Calculations on GeSi3 (P-4m2, #115) with GFN1-xTB (tight binding) yield a shear modulus (Hill average) of 42.54 GPa, a Young's modulus (Hill average) of 108.6 GPa, an elastic constant C11 of 143.8 GPa, an elastic constant C12 of 38.56 GPa, an elastic constant C13 of 60.26 GPa and an elastic constant C33 of 123.0 GPa.